DFT results

Task: estimate the GGA-PBEsol result for a thin (010)-oriented layer of Co6HfZn5 (about 12 Å thick ({110} on the underlying cubic axes), with Li for the outermost Zn).
Answer: vacuum work function 3.14 eV

Task: estimate the MS-B86bl result for HfSn3Ti3Zr2 [Amm2].
Answer: formation energy per atom -0.49 eV atom⁻¹

Q: What does SOGGA give for Ta on the Mo site (Ta_{Mo}) in MoSe6V2 [P-1] (1 in 4) (remark: doubtful: it includes the strain energy of another functional's geometry)?
A: The substitutional energy is -0.47 eV.

Task: estimate the r²SCAN result for I substituting for Te (site 1 of 2) in Sc8SiAs3Te4 [R-3m] (1 in 8).
Answer: mean density of states in a window of roughly ±0.4 eV centred on EF 0.434 states/eV per atom

Task: estimate the WC result for Ga on the Zn site (Ga_{Zn}) in Ca2Rh3Zn [R-3m] (1 in 4).
Answer: mean density of states in a window of roughly ±0.4 eV centred on EF 0.844 states/eV per atom

Q: What does HSE12 give for Sn substituting for Ti in B11 TiAu [P4/nmm] (1 in 16)?
A: The mean density of states in a window of roughly ±0.4 eV centred on EF is 0.338 states/eV per atom.

Task: estimate the r²SCAN result for a two-dimensional structure of Ge6Se8Sn [R-3] (1 layer).
Answer: electron affinity 4.71 eV

Q: What does vdW-DF-cx give for the HfIrSn(110) surface [F-43m] (11.1 Å film) (remark: doubtful: it includes the strain energy of another functional's geometry)?
A: The E_surf is 1.84 J/m^2.

Q: What does HSE give for AsCdSbSi [I212121]?
A: The cell volume per atom is 27.0 A^3/atom.

Q: What does evGW0@r²SCAN give for davemaoite (calcium metasilicate) [Pm-3m]?
A: The theoretical largest gap near EF is 6.796 eV and the theoretical HOMO-LUMO energy gap ΔEHL is 6.796 eV.

Task: estimate the DFT-LDA result for Cu8Se [I4/mmm].
Answer: mean density of states in a window of roughly ±0.2 eV centred on EF 0.310 states/eV per atom

Q: What does r²SCAN give for the MoN2V(11-20) surface [P-6m2] (4.2 Å film)?
A: The mean density of states in a window of roughly ±0.2 eV centred on EF is 0.705 states/eV per atom.

Q: What does vdW-DF-cx give for the CoMgRuSi(110) surface [F-43m] (10.3 Å film)?
A: The mean density of states in a window of roughly ±0.2 eV centred on EF is 0.844 states/eV per atom.

Task: estimate the r²SCAN+D3(BJ) result for a neutral Ga vacancy (site 7 of 8) in Ga8Te4SeS3 [Pm] (32-atom cell) (remark: doubtful).
Answer: theoretical largest gap near EF 0.450 eV

Task: estimate the PET-OMat-S (machine-learned potential) result for Br5In2K3 [I4/mmm].
Answer: compression modulus 15 GPa

Task: estimate the HSE result for the (110) surface of MnAu8Cu2 [C2/m] (7.7 Å film).
Answer: theoretical band-gap energy 0.00 eV